Computed values

Q: What does DFT-PBEsol give for neutral O in an interstitial position in Al₃ScN₄ (Amm2) (64 atoms per supercell, pure elements as reference) (remark: doubtful: the cell isn't fully relaxed)?
A: The formation enthalpy is -0.09 eV.

Task: estimate the r2SCAN+D4 result for neutral H in an interstitial position in CuBaN (P1̄) (36 atoms per supercell, pure elements as reference) (remark: doubtful: it includes the strain energy of another functional's geometry).
Answer: formation enthalpy 0.17 eV

Task: estimate the DFT-r2SCAN result for a neutral Sr-site vacancy (site 2 of 4) in Bi₄Sr₁₀O₃ (I4/mmm) (34 atoms per supercell, pure elements as reference).
Answer: formation enthalpy -0.94 eV

Task: estimate the DFT-PBEsol result for a neutral Cu-site vacancy in Al₂CuO₄ spinel (28 atoms per supercell, pure elements as reference).
Answer: formation enthalpy 3.19 eV

Q: What does DFT-PBEsol give for neutral Kr in an interstitial position in PtLa₃Si₃ (P1̄) (28 atoms per supercell, pure elements as reference)?
A: The formation enthalpy is 4.84 eV.

Q: What does AM05 give for a neutral In-on-As antisite defect (next to 4 Ga) in GaInAs₂ (Pmm2) (24 atoms per supercell, pure elements as reference) (remark: doubtful: it includes the strain energy of another functional's geometry)?
A: The formation enthalpy is 2.07 eV.

Q: What does DFT-PBEsol give for neutral O in an interstitial position in SnLa₃Sb₂ (Immm) (30 atoms per supercell, pure elements as reference)?
A: The formation enthalpy is -3.29 eV.

Task: estimate the DFT-r2SCAN result for the neutral O self-interstitial in InAgGeO₄ (I4̄) (28 atoms per supercell, pure elements as reference).
Answer: formation enthalpy 1.23 eV

Q: What does DFT-r2SCAN give for neutral H in an interstitial position in Sn₄Ge₂S₃Te₃ (Pm) (24 atoms per supercell, pure elements as reference)?
A: The formation enthalpy is 1.41 eV.

Task: estimate the PET-OMAD-S (machine-learned potential) result for a neutral Zn-site vacancy in Zn₃Mg₄ (P6/mmm) (42-atom supercell, Zn-rich conditions).
Answer: formation enthalpy 0.79 eV

Q: What does DFT-r2SCAN give for a neutral Ni vacancy (next to 12 Ni) in CoNi3 (P-6m2) (36-atom cell, Ni-rich)?
A: The formation enthalpy is 1.53 eV.

Q: What does r2SCAN+rVV10 give for a neutral Co-on-Zr antisite defect in Co₃ZrSi₂ (P6/mmm) (36 atoms per supercell, pure elements as reference)?
A: The formation enthalpy is 3.74 eV.

Q: What does DFT-PBEsol give for a neutral In vacancy in InGeBr3 (P-1) (30-atom cell, from the pure elements)?
A: The formation enthalpy is 0.65 eV.

Q: What does r2SCAN+D3(BJ) give for a neutral W-site vacancy (site 1 of 2) in MoW₂NbSe₈ (Cm) (24 atoms per supercell, pure elements as reference)?
A: The formation enthalpy is 3.64 eV.

Q: What does DFT-HSE06 give for a neutral C-on-N antisite defect (site 2 of 3) in Hf₆CN₅ (R3̄) (48 atoms per supercell, pure elements as reference) (remark: doubtful: it includes the strain energy of another functional's geometry)?
A: The formation enthalpy is 1.86 eV.

Q: What does r2SCAN+D3(BJ)-ATM give for neutral O in an interstitial position in W₃Ta₁₃ (Amm2) (32-atom supercell, Ta-rich conditions) (remark: doubtful: it includes the strain energy of another functional's geometry)?
A: The formation enthalpy is -4.07 eV.